Within ωB97X-D3(BJ), gaseous Ta(NMe2) (name: (dimethylamido)tantalum) is found to have a r(Ta-N) of 1.930 Å. Within B3LYP-D4/C-PCM, the second transition state in the aqueous cleavage of the Ta-N bond of TaO(OH)2-NHTaO(OH)2 (a cluster model of the oxidised surface of a nitride of Ta) by H3PO4 (3 further explicit waters, etchant at 1 mol/L, a path on which the metal first binds the new group; at this point: Ta-N breaks) is found to have a Ta–N(leaving group) distance of 3.181 Å and an abs(ν_imag) of 67 cm-1. the transition state in the aqueous cleavage of the Ta-N bond of TaO(OH)2-NHTaO(OH)2 (a cluster model of the oxidised surface of a nitride of Ta) by OH⁻ (3 further explicit waters, etchant at 1 mol/L, hydrolysis; at this point: Ta-N breaks) was studied in B3LYP-D4/C-PCM, where its Ta–N(leaving group) distance equals 3.270 Å and its abs(ν_imag) equals 56 cm-1. Within ωB97X-D3(BJ), gaseous Ta(NEt)I3⁻ (doublet, anion of: (ethylimido)triiodotantalum) is found to have a r(Ta-N) of 1.763 Å, a shortest Ta–I bond length (central atom to ligand) of 2.701 Å, a maximum centre-to-ligand Ta–I distance of 2.715 Å, a smallest angle subtended at tantalum by two bonded iodine atoms of 96 degrees, a widest I–Ta–I angle of 116 degrees and a smallest I–Ta–N bond angle of 107 degrees. gaseous Ta(NH2)4⁺ (singlet, cation of: tetraamidotantalum) was studied in ωB97X-D3(BJ), where its centre-to-ligand Ta–N distance equals 1.939 Å, its smallest angle subtended at tantalum by two bonded nitrogen atoms equals 109 degrees and its widest N–Ta–N angle equals 110 degrees.